Calculated properties

F-43m ZnTe(110) on Pm-3m TlCl(110); r2SCAN+rVV10; work of separation: 0.291 J m⁻²; shortest nearest-neighbour distance across the interface: 2.35 Å; interface dipole barrier: 0.574 eV
LiF(100)/ZrCoBi(100) stack; r2SCAN+rVV10; work of separation: 0.558 J m⁻²; shortest nearest-neighbour distance across the interface: 2.03 Å; interface dipole barrier: -0.964 eV
AlNbO4(001)/InP(100) stack; r2SCAN+rVV10; work of separation: 0.524 J m⁻²; shortest nearest-neighbour distance across the interface: 2.31 Å; interface dipole barrier: -0.618 eV
Mo(100)/Pd2B(010) stack; r2SCAN+rVV10; work of separation: 3.81 J m⁻²; shortest nearest-neighbour distance across the interface: 2.30 Å; contact potential difference: -0.712 eV
RuAl(110)/cubic CuI(110) stack; r2SCAN+rVV10 (remark: this method failed a lab check: work of separation); work of separation: 1.53 J m⁻²
NaBr(100)/Ba2CaWO6(001) stack; r2SCAN+rVV10; work of separation: 0.694 J m⁻²; shortest nearest-neighbour distance across the interface: 2.30 Å; interface dipole barrier: 1.22 eV
Au(001)/tetragonal zirconia-type ZrO2(001) stack; r2SCAN+rVV10 (remark: this method failed a lab check: a work of adhesion's change between two substrates); work of separation: 0.650 J m⁻²; work of adhesion (capped at twice the metal surface energy): 0.653 J m⁻²; equilibrium wetting angle θeq: 122 degrees
rhombohedral Al2O3(0001)/NaBiO3(0001) stack; r2SCAN+rVV10; work of separation: 1.21 J m⁻²; shortest nearest-neighbour distance across the interface: 1.91 Å; interface dipole barrier: 2.34 eV
F-43m ScPtSb(110) on Pnnm FeSe2(001); r2SCAN+rVV10; work of separation: 1.46 J m⁻²; shortest nearest-neighbour distance across the interface: 2.52 Å; interface dipole barrier: -0.712 eV
NaCl(100)/Bi12SiO20(110) stack; r2SCAN+rVV10; work of separation: 0.293 J m⁻²; shortest nearest-neighbour distance across the interface: 2.38 Å; interface dipole barrier: 0.447 eV
Y2SiO5(10-1)/RbHoS2(0001) stack; r2SCAN+rVV10; work of separation: 0.475 J m⁻²; shortest nearest-neighbour distance across the interface: 2.64 Å; interface dipole barrier: 3.35 eV
Fm-3m NaH(100) on P21/c ZrO2(110), fit 2; r2SCAN+rVV10; work of separation: 0.963 J m⁻²; shortest nearest-neighbour distance across the interface: 2.03 Å; interface dipole barrier: -1.05 eV
zinc-blende BN(110)/Nb2O5(100) stack; r2SCAN+rVV10; work of separation: 1.10 J m⁻²; shortest nearest-neighbour distance across the interface: 1.47 Å; interface dipole barrier: 0.934 eV
NaBr(100)/KMnF3(100) stack; r2SCAN+rVV10; work of separation: 0.671 J m⁻²; shortest nearest-neighbour distance across the interface: 2.50 Å; interface dipole barrier: 1.22 eV
monoclinic BiVO4(010)/ZnP2(001) stack; r2SCAN+rVV10; work of separation: 0.858 J m⁻²; shortest nearest-neighbour distance across the interface: 2.01 Å; interface dipole barrier: 0.591 eV
TiSi2(111) (Fddd)/ZnSb2O6(100) stack, coincidence cell 2; r2SCAN+rVV10 (remark: this method failed a lab check: work of separation); work of separation: 2.51 J m⁻²
RuP2(101)/OsP2(101) stack; r2SCAN+rVV10; work of separation: 3.99 J m⁻²; shortest nearest-neighbour distance across the interface: 2.37 Å; interface dipole barrier: -0.00516 eV
YScO3(100)/Ga2AsP(112) [zincblende (110)] stack; r2SCAN+rVV10; work of separation: 1.37 J m⁻²; shortest nearest-neighbour distance across the interface: 1.92 Å; interface dipole barrier: -1.34 eV
P63/mmc La(0001) on P63mc GaN(0001)A; r2SCAN+rVV10 (remark: this method failed a lab check: work of separation); work of separation: 3.56 J m⁻²
TiN(100)/NbB(010) stack, coincidence cell 3; r2SCAN+rVV10; work of separation: 2.68 J m⁻²; shortest nearest-neighbour distance across the interface: 2.25 Å; contact potential difference: -1.24 eV
ZrSiTe homobilayer; r2SCAN+rVV10 (remark: this method failed a lab check: work of separation); work of separation: 0.456 J m⁻²
Cu3Al(100)/trigonal SiO2(01-11) stack; r2SCAN+rVV10 (remark: this method failed a lab check: work of separation); work of separation: 1.00 J m⁻²
Fm-3m LiCl(100) on Fm-3m BaSe(100); r2SCAN+rVV10; work of separation: 0.337 J m⁻²; shortest nearest-neighbour distance across the interface: 2.60 Å; interface dipole barrier: 0.805 eV
MgI2(0001)/SrBr2(110) stack; r2SCAN+rVV10; work of separation: 0.158 J m⁻²; shortest nearest-neighbour distance across the interface: 3.65 Å; interface dipole barrier: -0.368 eV